Computed values

GGA-PBEsol gives orthorhombic SrSnO3 [Imma] (-2% equibiaxial strain in (100)) a calculated bandgap of 2.1 eV. When unstrained SrSnO3 (orthorhombic, Pnma) is measured, the optical gap is 3.88 eV (powder, UV-Vis reflectance).

HSE06+D3 gives tetragonal CClN [I4mm] (pressurized to 4 GPa) a lattice parameter along the a axis of 4.479 Å, a cell parameter along the c axis of 5.451 Å, a mass density of 1.867 g cm⁻³, a mean nearest-neighbour distance of 1.301 Å and a mean first-shell distance ⟨R⟩ for the Cl site of 1.593 Å.

r²SCAN gives hexagonal Cs2NbVS4 [P-6m2] an average volume per atom of 22 A^3/atom.

SevenNet-l3i5 (machine-learned potential) predicts that tetragonal NbCr6Mo [P4/mmm] has an average volume per atom of 13 A^3/atom.

GGA-PBEsol predicts that orthorhombic RhIrNi2Al4 [Pmm2] has an E_f of -0.8 eV per atom.

LDA gives hexagonal Zr3Ti3GaBi2 [P-62m] a calculated bandgap of 0.0 eV.

rVV10 gives monoclinic Sn2H2Cl4 [P21/c] (-1% equibiaxial strain in (001)) an average volume per atom of 24 A^3/atom.

CHGNet 0.3.0 (machine-learned potential) predicts that tetragonal AgZnTaO4 [I-4] has a Hill-averaged shear modulus G_H of 5.57 GPa, a Young's modulus E in the Hill approximation of 15.99 GPa, a second-order elastic constant C11 of 45.90 GPa, a second-order elastic constant C12 of 34.38 GPa, a second-order elastic constant C13 of 42.06 GPa and a second-order elastic constant C33 of 57.33 GPa.